DFT results

Within r2SCAN+U, Ca2TaWO6 in R3 is found to have a root mean square atomic displacement (Ca, ∥ c, 298 K) of 0.113 Å, a u_rms of Ca perpendicular to c at 298 K of 0.083 Å, a root mean square atomic displacement (Ta, ∥ c, 298 K) of 0.059 Å, a u_rms of Ta perpendicular to c at 298 K of 0.055 Å, a root mean square atomic displacement (W, ∥ c, 298 K) of 0.056 Å and a u_rms of W perpendicular to c at 298 K of 0.054 Å.